Calculated properties

Q: What does HSE06 hybrid DFT give for Ca3Zn3BiSb2H3 in R3 (remark: doubtful: it includes the strain energy of another functional's geometry)?
A: The mixing enthalpy with respect to P3m1 CaZnSbH and P3m1 CaZnBiH is 0.688 meV/atom.